DFT results

amorphous Ga26Ge12Se62 by r2SCAN+rVV10 (remark: a learned potential made the glass) -> average Born effective charge of Ga 2.41 e, average Born effective charge of Ge 2.42 e, average Born effective charge of Se -1.47 e
amorphous B55N23H22 at 2.413 g/cm³ by r2SCAN+rVV10 (remark: a learned potential made the glass) -> average Born effective charge of B 0.89 e, average Born effective charge of H 0.00 e, average Born effective charge of N -2.13 e
amorphous B54N46 (mass density 2.716 g cm⁻³) by r2SCAN+rVV10 (remark: a learned potential made the glass) -> average Born effective charge of B 1.89 e, average Born effective charge of N -2.22 e
amorphous Ti0.77Hf0.23O2 by r2SCAN+rVV10 (remark: a learned potential made the glass) -> average Born effective charge of Hf 5.44 e, average Born effective charge of O -2.63 e, average Born effective charge of Ti 5.19 e